Within r²SCAN+rVV10, Rb2NaPuCl6 [P21/c] is found to have an average volume per atom of 29.8 A^3/atom. CaYCuS3 [Cmcm] was studied in DFT-r2SCAN (remark: elastically unstable), where its C44 equals -2.5 GPa, its C55 equals 37.6 GPa and its C66 equals 40.9 GPa.